Calculations on SrBi3 (space group Pm-3m) (r2SCAN structure) with LAK + Boltzmann transport with a constant mean free path (remark: the same calculation in r2SCAN missed its lab check; without dispersion, so weakly bound layers or chains may lie too far apart) yield an apparent charge-carrier density from the modulus of the mean Hall constant at 295 K of 4.90 ×10²² cm⁻³ and a ratio of Hall mobility to mean free path (in nm) at 295 K of 0.982 cm2/V·s. With LAK + Boltzmann transport with a constant mean free path, we obtain for L21 Ni$_2$TaAl (geometry optimized at the r²SCAN level) (remark: the same calculation in r2SCAN missed its lab check; the lattice has imaginary phonons at 295 K in one or more functionals) an apparent charge-carrier density from the modulus of the mean Hall constant at 295 K of 2.19 ×10²² cm⁻³ and a ratio of Hall mobility to mean free path (in nm) at 295 K of 2.35 cm2/V·s. Calculations on RhGe (space group Pnma) (r2SCAN structure, axes b < a < c) with HSE06 + Boltzmann transport with a constant mean free path (remark: the same calculation in r2SCAN missed its lab check; so anisotropic that a polycrystal's value can lie far from the mean) yield an apparent charge-carrier density from the modulus of the mean Hall constant at 295 K of 2.44 ×10²² cm⁻³ and a ratio of Hall mobility to mean free path (in nm) at 295 K of 1.82 cm2/V·s. Calculations on La$_3$Sn$_7$ (space group Cmmm) (r2SCAN-relaxed structure, a < c < b) with PBEsol + Boltzmann transport with a constant mean free path (remark: the same calculation in r2SCAN missed its lab check) yield an apparent charge-carrier density from the modulus of the mean Hall constant at 295 K of 3.31 ×10²² cm⁻³ and a ratio of Hall mobility to mean free path (in nm) at 295 K of 0.788 cm2/V·s. With PBEsol + Boltzmann transport with a constant mean free path, we obtain for La2MgNi2 (space group P4/mbm) (r2SCAN structure) (remark: the same calculation in r2SCAN missed its lab check) an apparent charge-carrier density from the modulus of the mean Hall constant at 295 K of 8.26 ×10²² cm⁻³ and a ratio of Hall mobility to mean free path (in nm) at 295 K of 0.431 cm2/V·s. Calculations on LiPdH (space group P4/mmm) (r2SCAN structure) with r²SCAN + SOC + Boltzmann transport with a constant mean free path (remark: the same calculation in r2SCAN missed its lab check) yield an apparent charge-carrier density from the modulus of the mean Hall constant at 295 K of 6.48 ×10²² cm⁻³ and a ratio of Hall mobility to mean free path (in nm) at 295 K of 0.652 cm2/V·s. Calculations on Zr5Sn3 (space group P63/mcm) (r2SCAN structure) with r²SCAN + Boltzmann transport with a constant mean free path (remark: this method missed its lab check) yield an apparent charge-carrier density from the modulus of the mean Hall constant at 295 K of 2.19 ×10²² cm⁻³ and a ratio of Hall mobility to mean free path (in nm) at 295 K of 0.979 cm2/V·s. With r²SCAN + Boltzmann transport with a constant mean free path, we obtain for Ni$_3$AuSi$_6$ (space group R$\bar{3}$m) (geometry optimized at the r²SCAN level) (remark: this method missed its lab check; so anisotropic that a polycrystal's value can lie far from the mean) an apparent charge-carrier density from the modulus of the mean Hall constant at 295 K of 2.77 ×10²² cm⁻³ and a ratio of Hall mobility to mean free path (in nm) at 295 K of 1.27 cm2/V·s. With PBEsol + Boltzmann transport with a constant mean free path, we obtain for Pt$_2$Ga$_3$ (space group P$\bar{3}$m1) (geometry optimized at the r²SCAN level) (remark: the same calculation in r2SCAN missed its lab check) an apparent charge-carrier density from the modulus of the mean Hall constant at 295 K of 0.904 ×10²² cm⁻³ and a ratio of Hall mobility to mean free path (in nm) at 295 K of 4.02 cm2/V·s. With LAK + Boltzmann transport with a constant mean free path, we obtain for Lu$_5$Sn$_3$ (space group P6$_3$/mcm) (geometry optimized at the r²SCAN level) (remark: the same calculation in r2SCAN missed its lab check; may not be converged) an apparent charge-carrier density from the modulus of the mean Hall constant at 295 K of 0.771 ×10²² cm⁻³ and a ratio of Hall mobility to mean free path (in nm) at 295 K of 2.15 cm2/V·s. Calculations on LiIr (space group P-6m2) (r2SCAN structure) with r²SCAN + Boltzmann transport with a constant mean free path (remark: this method missed its lab check; so anisotropic that a polycrystal's value can lie far from the mean; numerically unsure, as it hardly conducts in one direction) yield an apparent charge-carrier density from the modulus of the mean Hall constant at 295 K of 4.73 ×10²² cm⁻³. Calculations on eta-AuSn$_4$ (space group Ccce) (r²SCAN meta-GGA geometry, axes labelled b, a, c from longest to shortest) with r²SCAN + Boltzmann transport with a constant mean free path (remark: this method missed its lab check; the bands' parts of the mean Hall coefficient nearly cancel, so unequal scattering could change even its sign) yield an apparent charge-carrier density from the modulus of the mean Hall constant at 295 K of 19.6 ×10²² cm⁻³ and a ratio of Hall mobility to mean free path (in nm) at 295 K of 0.222 cm2/V·s. Calculations on Ta$_2$Se$_8$I (space group I422) (geometry optimized at the r²SCAN level) with LAK + Boltzmann transport with a constant mean free path (remark: the same calculation in r2SCAN missed its lab check; without dispersion, so weakly bound layers or chains may lie too far apart; the mean Hall coefficient's sign depends on the scattering that is assumed; may not be converged; so anisotropic that a polycrystal's value can lie far from the mean; numerically unsure, as it hardly conducts in one direction) yield an apparent charge-carrier density from the modulus of the mean Hall constant at 295 K of 0.0582 ×10²² cm⁻³. Calculations on Nb$_3$Ga$_2$ (space group P4/mbm) (geometry optimized at the r²SCAN level) with r²SCAN + Boltzmann transport with a constant mean free path (remark: this method missed its lab check; so anisotropic that a polycrystal's value can lie far from the mean) yield an apparent charge-carrier density from the modulus of the mean Hall constant at 295 K of 2.15 ×10²² cm⁻³ and a ratio of Hall mobility to mean free path (in nm) at 295 K of 1.62 cm2/V·s. Calculations on CoBe12 (space group I4/mmm) (r2SCAN structure) with r²SCAN + Boltzmann transport with a constant mean free path (remark: this method missed its lab check) yield an apparent charge-carrier density from the modulus of the mean Hall constant at 295 K of 3.31 ×10²² cm⁻³ and a ratio of Hall mobility to mean free path (in nm) at 295 K of 0.952 cm2/V·s. With PBEsol + Boltzmann transport with a constant mean free path, we obtain for NbRh (space group Pmma) (r²SCAN geometry, b < c < a setting) (remark: the same calculation in r2SCAN missed its lab check) an apparent charge-carrier density from the modulus of the mean Hall constant at 295 K of 6.04 ×10²² cm⁻³ and a ratio of Hall mobility to mean free path (in nm) at 295 K of 1.29 cm2/V·s.